{"compound": "BeCd3Se4", "space_group": "P-43m", "method": "DFT-LDA", "formation energy per atom [eV per atom]": -0.58}
{"compound": "Zr3Rh2NiGa3", "space_group": "P-62m, #189", "system": "(10-10) slab, t_film = 12.3 Å", "method": "r²SCAN", "mean nearest-neighbour distance [angstrom]": 2.596, "vertical distance between the film's topmost and bottommost nuclei [angstrom]": 10.61, "shortest interatomic distance [angstrom]": 2.477}